formula, system, theory, remark, result
the gas-phase reaction Ta(N(CH3)2)5 → TaH(N(CH3)2)4 + CH3NCH2, -, r2SCAN+rVV10//PBE0-D3(BJ), the same calculation in ωB97M-V missed its lab check on main-group barriers; the saddle lies below the separated products, enthalpy of activation at 298 K for a single step 156.5 kJ mol⁻¹
the gas-phase reaction ZnMe(NEtMe) → ZnHMe + MeN=CHMe, -, CCSD(T)//PBE0-D3(BJ), not checked against measurements, "ΔH‡ (298 K), one step 164.3 kJ mol⁻¹"
gas-phase reaction HfCl3(OiPr) → HfCl3(OH) + propene, -, CCSD(T)//PBE0-D3(BJ), not checked against measurements, "ΔH‡ (298 K), one step 240.6 kJ mol⁻¹"
the gas-phase reaction Ge(NEtMe)4 + NH3 → Ge(NH2)(NEtMe)3 + HNEtMe, -, ωB97M-V//PBE0-D3(BJ), not checked against measurements; the barrier from the reactants' complex may be much higher, "one-step enthalpic barrier at 298 K, measured from the isolated reactants 135.5 kJ mol⁻¹; GTS − ΣG(separated reactants) at 298 K and 1 bar, one step 181 kJ mol⁻¹; GTS − ΣG(separated reactants) at 500 K and 1 bar, one step 212 kJ mol⁻¹; GTS − ΣG(separated reactants) at 700 K and 1 bar, one step 242 kJ mol⁻¹"
the gas-phase reaction IrH(PF3)4 + NH3 → Ir(NH2)(PF3)4 + H2, -, ωB97M-V//PBE0-D3(BJ), not checked against measurements; a lower saddle may have been missed; the barrier from the reactants' complex may be much higher, "one-step enthalpic barrier at 298 K, measured from the isolated reactants 330.7 kJ mol⁻¹; GTS − ΣG(separated reactants) at 298 K and 1 bar, one step 357 kJ mol⁻¹; GTS − ΣG(separated reactants) at 500 K and 1 bar, one step 379 kJ mol⁻¹; GTS − ΣG(separated reactants) at 700 K and 1 bar, one step 403 kJ mol⁻¹"
vapor-phase exchange reaction of TiBr4 with SiH3N(CH3)2 yielding Ti(N(CH3)2)Br3 and SiH3Br, -, ωB97M-V//ωB97X-D3(BJ), not checked against measurements, ΔH‡(298 K) relative to separated reactants on the singlet surface 39.4 kJ mol⁻¹
the gas-phase reaction TaEt5 + H2S → TaEt4(SH) + C2H6, -, CCSD(T)//PBE0-D3(BJ), not checked against measurements; the barrier from the reactants' complex may be much higher, "one-step enthalpic barrier at 298 K, measured from the isolated reactants 22.0 kJ mol⁻¹"
gas-phase reaction Zn(C2H5)(hfac) → ZnH(hfac) + C2H4, hfac: hexafluoroacetylacetonate, r2SCAN+rVV10//PBE0-D3(BJ), the same calculation in ωB97M-V missed its lab check on main-group barriers, enthalpy of activation at 298 K for a single step 179.9 kJ mol⁻¹
silyl-transfer reaction Al(CH3)2Cl + SiHCl3 → Al(SiCl3)(CH3)2 + HCl in the gas phase, -, CCSD(T)//ωB97X-D3(BJ), not checked against measurements, ΔH‡(298 K) relative to separated reactants on the singlet surface 166.5 kJ mol⁻¹
gas-phase reaction Si(NMe2)3(NEt2) → Si(NHEt)(NMe2)3 + C2H4, -, CCSD(T)//PBE0-D3(BJ), not checked against measurements, "ΔH‡ (298 K), one step 283.5 kJ mol⁻¹"
gas-phase reaction Si(nPr)Cl3 → SiHCl3 + propene, -, PBE0-D3(BJ), not checked against measurements, "ΔH‡ (298 K), one step 309.5 kJ mol⁻¹; single-step entropy of the transition state relative to the reactants at 298 K and 1 bar -4 J/(mol K)"
gas-phase reaction Al(N(CH3)2)I2 → AlHI2 + CH3NCH2, -, PBE0-D3(BJ), the same calculation in ωB97M-V missed its lab check on main-group barriers; the saddle lies below the separated products, "enthalpy of activation at 298 K for a single step 158.3 kJ mol⁻¹; entropy change on activation at 298 K and 1 bar, one step 5 J/(mol K)"
gas-phase formation of InCl2I and HCl from InCl3 and HI by protonolysis, -, r2SCAN-D4//ωB97X-D3(BJ), the same calculation in ωB97M-V missed its lab check on activation energies; the saddle lies below the separated products, ΔH‡(298 K) relative to separated reactants on the singlet surface -34.7 kJ mol⁻¹
oxidative addition PtCl2(CO)2(g) + CH4(g) → PtH(CH3)Cl2(CO)2(g), -, PW6B95-D3(BJ)//ωB97X-D3(BJ), the same calculation in ωB97M-V missed its lab check on activation energies, ΔH‡(298 K) relative to separated reactants on the singlet surface 226.7 kJ mol⁻¹
gas-phase reaction Ta(OEt)5 → Ta(OH)(OEt)4 + C2H4, -, ωB97M-V//PBE0-D3(BJ), not checked against measurements, "ΔH‡ (298 K), one step 257.4 kJ mol⁻¹; Gibbs free energy of activation at 298 K and 1 bar (one step) 257 kJ mol⁻¹; Gibbs free energy of activation at 500 K and 1 bar (one step) 256 kJ mol⁻¹; Gibbs free energy of activation at 700 K and 1 bar (one step) 255 kJ mol⁻¹"
gas-phase reaction Al(CH3)2Cp → Al(CH2)Cp + CH4, -, rev-vdW-DF2//PBE0-D3(BJ), the same calculation in ωB97M-V missed its lab check on main-group barriers, enthalpy of activation at 298 K for a single step 277.0 kJ mol⁻¹
gas-phase reaction BiH2(iPr) → BiH + C3H8, -, PBE0-D3(BJ), not checked against measurements; the products need a change of spin, "ΔH‡ (298 K), one step 139.1 kJ mol⁻¹; single-step entropy of the transition state relative to the reactants at 298 K and 1 bar 1 J/(mol K)"
the gas-phase reaction In(dmap)3 + H2O → In(OH)(dmap)2 + Hdmap, dmap: 1-dimethylamino-2-propoxo, PBE0-D3(BJ), not checked against measurements; the saddle lies below the separated products; the reactants first form a complex; the barrier from the reactants' complex may be much higher, "one-step enthalpic barrier at 298 K, measured from the isolated reactants -16.9 kJ mol⁻¹; ΔS‡ (298 K, 1 bar), one step, relative to separated reactants -169 J/(mol K)"
gas-phase reaction In(NEtMe)3 + H2S → In(NEtMe)2(SH) + HNEtMe, -, PBE0-D3(BJ)//ωB97M-V, not checked against measurements; the reactants first form a complex; the barrier from the reactants' complex may be much higher, "one-step enthalpic barrier at 298 K, measured from the isolated reactants -43.4 kJ mol⁻¹"
gas-phase reaction TaHCl4 → TaCl3 + HCl, -, ωB97M-V//PBE0-D3(BJ), not checked against measurements; the program warned about an electronic state, "ΔH‡ (298 K), one step 236.2 kJ mol⁻¹; Gibbs free energy of activation at 298 K and 1 bar (one step) 230 kJ mol⁻¹; Gibbs free energy of activation at 500 K and 1 bar (one step) 229 kJ mol⁻¹; Gibbs free energy of activation at 700 K and 1 bar (one step) 228 kJ mol⁻¹"
oxidative addition PtCl2(CO)(g) + HI(g) → PtHCl2I(CO)(g), -, CCSD(T)//ωB97X-D3(BJ), "the same calculation in ωB97M-V missed its lab check on activation energies; the saddle lies below the product; its basis overbinds saddles with such heavy atoms, so the barrier is probably too low", ΔH‡(298 K) relative to separated reactants on the singlet surface -48.2 kJ mol⁻¹
the gas-phase reaction MoCpH(CO)3 + H2 → MoH2(CO)3 + CpH, -, ωB97M-V//PBE0-D3(BJ), not checked against measurements; the saddle lies below the separated products; oxidative addition wasn't searched, "one-step enthalpic barrier at 298 K, measured from the isolated reactants 258.7 kJ mol⁻¹; GTS − ΣG(separated reactants) at 298 K and 1 bar, one step 292 kJ mol⁻¹; GTS − ΣG(separated reactants) at 500 K and 1 bar, one step 317 kJ mol⁻¹; GTS − ΣG(separated reactants) at 700 K and 1 bar, one step 342 kJ mol⁻¹"
vapor-phase conversion of PtCl2(CO)2 and CH3 into PtCl(CO)2 and CH3Cl by an abstraction mechanism, -, PW6B95-D3(BJ)//ωB97X-D3(BJ), the same calculation in ωB97M-V missed its lab check on activation energies; strong spin-orbit coupling is left out, H(TS) − H(separated reactants) at 298 K on the doublet (S = 1/2) surface 39.2 kJ mol⁻¹
gas-phase reaction Nb((CH3)3CN)(N(CH3)2)3 → NbH((CH3)3CN)(N(CH3)2)2 + CH3NCH2, -, rev-vdW-DF2//PBE0-D3(BJ), the same calculation in ωB97M-V missed its lab check on main-group barriers; the saddle lies below the separated products, enthalpy of activation at 298 K for a single step 165.8 kJ mol⁻¹
gas-phase reaction HfCp2Cl2 + cyclo[NHSiH2NHSiH2] → Hf(NHSiH2NHSiH2Cl)Cp2Cl, second reactant: a molecular model of a silazane ring of two Si; surface modeled: silicon nitride, ωB97M-V//ωB97X-D3(BJ), not checked against measurements; a structure keeps a stray imaginary mode, ΔH‡(298 K) relative to separated reactants on the singlet surface 10.2 kJ mol⁻¹
the gas-phase reaction WCl5 + Si(OH)(OSiH3)3 → W(OSi(OSiH3)3)Cl4 + HCl, second reactant: a molecular model of a lone silanol; surface modeled: silica, PBE0-D3(BJ)//ωB97X-D3(BJ), not checked against measurements; strong spin-orbit coupling is left out, H(TS) − H(separated reactants) at 298 K on the doublet (S = 1/2) surface -22.3 kJ mol⁻¹
gas-phase reaction Al(EtCp)Cl2 → AlHCl2 + cyclo[C(CHCH3)CHCHCHCH], -, CCSD(T)//PBE0-D3(BJ), "the same calculation in ωB97M-V missed its lab check on main-group barriers; a bond opens before this saddle, over an unknown barrier", enthalpy of activation at 298 K for a single step 191.3 kJ mol⁻¹
gas-phase reaction ZnH(hmds) → Zn + SiMe3(NHSiMe3), hmds: bis(trimethylsilyl)amido, CCSD(T)//PBE0-D3(BJ), not checked against measurements, "ΔH‡ (298 K), one step 277.0 kJ mol⁻¹"
gas-phase reaction HfMe4 + H2S → HfMe3(SH) + CH4, -, ωB97M(2)//PBE0-D3(BJ), not checked against measurements; the barrier from the reactants' complex may be much higher, "one-step enthalpic barrier at 298 K, measured from the isolated reactants 24.6 kJ mol⁻¹"
the gas-phase oxidative addition RhCl(CO)2 + Si2H6 → Rh(SiH3)2Cl(CO)2, -, PW6B95-D3(BJ)//ωB97X-D3(BJ), the same calculation in ωB97M-V missed its lab check on activation energies, ΔH‡(298 K) relative to separated reactants on the singlet surface -75.2 kJ mol⁻¹
gas-phase reaction PH2(NEt2) → PH2(NHEt) + C2H4, -, PBE0-D3(BJ), not checked against measurements, "ΔH‡ (298 K), one step 277.9 kJ mol⁻¹; single-step entropy of the transition state relative to the reactants at 298 K and 1 bar -2 J/(mol K)"
gas-phase reaction SiH2Me2 + H2O → SiHMe2(OH) + H2, -, PBE0-D3(BJ), not checked against measurements; the barrier from the reactants' complex may be much higher, "one-step enthalpic barrier at 298 K, measured from the isolated reactants 138.4 kJ mol⁻¹; ΔS‡ (298 K, 1 bar), one step, relative to separated reactants -139 J/(mol K)"